Computed values

Within r2SCAN, an Al(Re) center in orthorhombic Al₆Re in Cmcm is found to have a point-defect relaxation volume from a 224-site supercell calculation of 3.6 Å3, a separation between the defect atom and its nearest Al neighbour of 2.60 angstrom and an off-center displacement of the Al defect atom of 0.18 angstrom.

Within r2SCAN+rVV10, Pca2₁ Hf₀.₅Zr₀.₅O₂ with 25% Ti on the cation sites (zero external stress, single Hf₁₂Zr₁₂Ti₈O₆₄ SQS cell, concerted ferroelectric switching via tetragonal geometry) (remark: the tetragonal structure is no minimum here, so the path may pass by others) is found to have a mean anion displacement relative to the cations of 0.473 angstrom and a Z* of an anion averaged over its travel of -1.94 e.

Within r2SCAN+rVV10, a Pca2_1 Hf₀.₅Zr₀.₅O₂(001) ferroelectric capacitor with Mo(001) electrodes under short-circuit boundary conditions (8 cation planes thick, ordered alloy, bcc Mo strained to fit the film, abrupt single-domain model, polarization counted from cubic fluorite, at the interface that the polarization points away from) (remark: not checked against measurements; the electrode is strained by up to 5.6%) is found to have an out-of-plane separation Δz between the film's outermost cations and the electrode's terminating plane of 2.83 angstrom, an out-of-plane buckling of the electrode's atomic layer adjacent to the film of 0.11 angstrom, a Q_Bader/A of the electrode's nearer half of 3.04 e/nm², a mean Bader charge on the outermost oxygen atoms of the film of -1.25 e and a maximum vertical offset Δz of the film's O from its outermost cations (positive toward the electrode) of 1.31 angstrom.

Within rev-vdW-DF2, one Nb atom on suspended single-layer 1H-TaS₂ with one O substituting for S on the upper side (remark: the same calculation in r2SCAN+rVV10 missed its lab check) is found to have a binding energy at the most stable site, relative to the free atom (positive = bound) of 7.27 eV, a transition-state energy for penetration relative to the free atom of -4.20 eV, an energy change on moving one Nb atom from the bulk to its most stable site of 0.07 eV, a transition-state energy of through-layer migration, bulk niobium as reference of 3.14 eV, a most favorable site energy, adatom on the perfect sheet as reference of -0.39 eV and an energy change from an adatom on the pristine sheet to the transition state for crossing the sheet of 2.68 eV.

Within rev-vdW-DF2 on r2SCAN+rVV10 geometries, one Sb adatom on free-standing monolayer 1T-PtSe₂ with one Pt vacancy (remark: not checked against measurements; a trap on the path costs more to leave; from below, a trap on the path costs more to leave; the highest hop lies on one face, not in the crossing) is found to have an activation energy for passing through the sheet from above, starting from the landing site of 0.62 eV and a permeation barrier through the sheet from the lower side, relative to the adsorption site where the atom lands of 2.35 eV.

CH₃NHCH(ads) → CH₃NHC(ads) + H(ads) on the Mo(110) surface was studied in harmonic transition-state theory on RPBE//rev-vdW-DF2, where its log10 of the forward rate constant in s⁻¹ at 200 °C equals 10.4, its log10 of the forward rate constant in s⁻¹ at 300 °C equals 10.9, its log10 of the forward rate constant in s⁻¹ at 400 °C equals 11.2 and its log10 of the backward rate constant in site⁻¹ s⁻¹ at 300 °C and unit coverages equals 5.2.

An O atom (bonded to 2 Ga and 2 Zn; 2.90 Å from the defect) at an O vacancy holding one H (charge +1; as H on metal; the missing O was bonded to 2 Ga and 1 Zn; nearest metals Ga at 1.8 Å, Zn at 1.9 Å, Zn at 2.5 Å, Ga at 3.2 Å and Zn at 3.6 Å) in amorphous Ga-Zn-O with Ga:Zn = 1:2 was studied in r2SCAN (remark: such values missed their lab check; a learned potential made the glass; includes a lasting rearrangement of the glass), where its oxygen-17 quadrupolar coupling C_Q equals -2.92 MHz and its quadrupole asymmetry parameter η equals 0.37.

Sn on Ga's site next to a vacancy of Ga in β-Ga2O3 in C2/m (in the lowest form on its migration path) was studied in HSE06 (remark: depends on the cell's size; not checked against measurements), where its relaxation volume ΔV_rel of the -2 charge state, Fermi energy at the valence band edge equals 8.1 Å3 and its relaxation volume for q = -2, E_F at the CBM equals -6.8 Å3.

Within rev-vdW-DF2, SiCl₂SiCl₃ adsorbed on CoSi(100) exposing both Co and Si atoms (remark: an adsorbate has partly split) is found to have a sum of net atomic Bader charges over the adsorbate of -0.24 e, an adsorbate-induced work function change, one adsorbate per 1.17 nm² of 0.48 eV and a harmonic ν_max of the adsorbate of 520 cm⁻¹.

Within r2SCAN+rVV10 on rescaled r2SCAN geometries, a Clᵢ center in cubic Rh in Fm-3m (P_HCl = P_H₂ = 1 bar, solid solution only, compounds not considered) (remark: not checked against measurements; the small cell strains the interstitial, raising its energy) is found to have a log10 of the chlorine solubility (atoms per host atom) at 100 °C of -89.8, a log10 of the chlorine solubility (atoms per host atom) at 400 °C of -52.2 and a log10 of the chlorine solubility (atoms per host atom) at 800 °C of -34.8.

A random atom in amorphous In-Ga-O with In:Ga = 1:5 (without defects) was studied in HSE06 ΔSCF on r2SCAN geometries (remark: not checked against measurements; a learned potential made the glass), where its In 3d core-level shift (CLS) from the mean In 3d BE of the defect-free film, maximum across 4 sites equals 0.39 eV, its site-to-site variation (1σ) in the In 3d core-level shift across 4 sites equals 0.35 eV, its O 1s XPS binding-energy shift from the element's mean in the defect-free film (16-site average) equals -0.08 eV, its E_b(O 1s, lowest of 16 sites) − E_b(O 1s, defect-free film mean) equals -0.88 eV, its O 1s core-level shift (CLS) from the mean O 1s BE of the defect-free film, maximum across 16 sites equals 0.80 eV and its site-to-site variation (1σ) in the O 1s core-level shift across 16 sites equals 0.41 eV.

Within rev-vdW-DF2, solid Fe(C7H7O)2 (C7H7O has SMILES CC([O-])=C1C=CC=C1) (P21/c molecular crystal with 4 formula units in the primitive unit cell) (remark: this method missed its lab check on differences between like compounds; melting and decomposition are ignored; this method overstates metal-organics' vapor pressures, on average over tenfold; this functional's sublimation energies depend on the pseudopotentials) is found to have a decimal logarithm of the saturated vapour pressure in Pa at 25 °C of -4.9, a decimal logarithm of the saturated vapour pressure in Pa at 125 °C of 0.6, a decimal logarithm of the saturated vapour pressure in Pa at 175 °C of 2.4, a decimal logarithm of the saturated vapour pressure in Pa at 225 °C of 3.8 and an equilibrium sublimation temperature at p = 1 Torr of 441 K.

Within r2SCAN, oxygen vacancy with incorporated hydrogen near the interface of amorphous SiO₂ on amorphous InGaZnO₄, model 2 (0.4 Å deep in a-SiO₂, measured from interface 1) (remark: one site in one model; includes a wider rearrangement of the stack; the passivant doesn't stay bonded at the defect; an unsure charge correction; its depth differs with its charge; not checked against measurements) is found to have a binding energy E_b referenced to an isolated H atom, positive for a bound state, for the Fermi level at the valence band maximum of amorphous InGaZnO₄ of 5.24 eV and an E_b(H) at E_F = midgap of a-InGaZnO₄ (vs. free H atom, E_b > 0 means bound) of 4.46 eV.

Within LC-ωPBE-D3(BJ)/SMD//B3LYP-D4, the aqueous cleavage of the Si-O bond of SiF3-OSO2OH (a cluster model of SiO2 in sulfuric acid) by water (pure water, 3 explicit water molecules added, via the associative pathway) (remark: this method missed its lab check; the change with temperature is unreliable) is found to have a base-10 logarithm of the per-bond Eyring rate (s⁻¹) in neat water at 80 °C of 9.9 and a base-10 logarithm of the per-bond Eyring rate (s⁻¹) in neat water at 160 °C of 10.4.

Within r2SCAN+rVV10, an adsorbed rhodium cluster of 4 atoms on clean GaN(10-10) (energetically preferred flat adsorption geometry) is found to have a minimum intra-cluster Rh-Rh bond length of 2.40 angstrom, a distance to the nearest surface N atom of 1.97 angstrom, a cluster net charge from Bader analysis of 0.08 e, a total Hirshfeld spin moment of the cluster of 1.8 μB and an adhesion energy of the cluster to the support, without cluster relaxation energy (positive = attractive) of 9.35 eV.

Within CCSD(T)//PBE0-D3(BJ), the gas-phase reaction GaMe2(GeH3) → GaMe2 + GeH3 (remark: not checked against measurements) is found to have a bond dissociation enthalpy at 298 K of 287.4 kJ mol⁻¹.

a near-interface Si dangling bond with two Si and one O back-bonds at SiO₂ on Si-strained Si₀.₇₅Ge₀.₂₅(001) (0.7 Å into the Si0.75Ge0.25 from interface 2, total charge 0, reaction: Si-H + H′2 → Si-H′ + HH′) was studied in r2SCAN (remark: one path at one site in one model; the same calculation in HSE06 missed its lab check), where its E_a (forward) equals 1.48 eV.

A Sn(Zr) center in zircon-type ZrSiO₄ was studied in DD-RSH-CAM (remark: this charge state isn't settled), where its d_min(Sn–O), q = +2 equals 2.01 angstrom, its Sn off-site displacement, q = +2 equals 0.29 angstrom, its d_min(Sn–O), q = +1 equals 2.06 angstrom, its Sn off-site displacement, q = +1 equals 0.15 angstrom, its d_min(Sn–O), q = 0 equals 2.11 angstrom and its Sn off-site displacement, q = 0 equals 0.00 angstrom.

A Te(O) center in monoclinic ZrO₂ in P2₁/c (4-fold Zr-coordinated O site, mean distance 2.21 Å, total magnetic moment 1 μB for q = +3 and 0 μB for q = +2, metastable configuration for q = +2) was studied in HSE06 (remark: it has rearranged away from the named sites; one charge is never the lowest (negative U); from an extrapolated curve; such barriers missed their lab check, and real ones can be far lower), where its classical electron-capture energy barrier from the crossing of the configuration-coordinate curves, initial charge +3 equals 0.52 eV.

Within r2SCAN+rVV10, a polar o-phase (Pca21) Hf₀.₅Zr₀.₅O₂ (110) film with 16 layers of metal ions and vacuum on both sides (P ∥ c, alternating Hf/Zr planes, unpassivated) (remark: the same calculation in HSE06 missed its lab check; the k-mesh can miss a band edge) is found to have a depth of the bulk valence band maximum below the average of the two surface vacuum levels of 6.16 eV.

gaseous Ir(OAc)3⁻ (doublet, anion of: tris(acetato)iridium) was studied in ωB97X-D3(BJ), where its shortest central atom–ligand distance d(Ir–O) equals 2.043 angstrom, its maximum centre-to-ligand Ir–O distance equals 2.788 angstrom, its min ∠O-Ir-O equals 52 ° and its maximum bond angle θ(O-Ir-O) equals 168 °.

the wet chemical oxidation of the Si-Si bond of Si(OH)₃-SiH₃ (Si cluster model) with aqueous H₂O₂ (1 M etchant, +3 explicit H2O, multi-step oxidation) was studied in DLPNO-CCSD(T)/CBS//B3LYP-D4 plus ωB97M-V/SMD solvation (remark: this method missed its lab check; the change with temperature is unreliable), where its log10 of the Eyring rate constant per bond (s⁻¹) at 80 °C and 1 M etchant equals -3.7.

the cleavage of one Al–Cl bond in adsorbed Al(N(CH₃)₂)Cl₂ to give adsorbed Al(N(CH₃)₂)Cl and Cl on Al-terminated RuAl(100) was studied in optB88-vdW//rev-vdW-DF2 (remark: the same calculation in rev-vdW-DF2 missed its lab check), where its activation energy from the adsorbed reactant equals 0.54 eV and its energy of the activated complex relative to the reactant in the gas phase equals -2.42 eV.

antipolar orthorhombic (Pbca) HfO2 with Sr on 3.12% of the cation sites and compensating vacancies on 1.56% of the O sites (stress-free, one quasi-random Hf31SrO63 cell) was studied in PBEsol (remark: not checked against measurements), where its computed band gap E_g (counting any defect levels) equals 4.2 eV.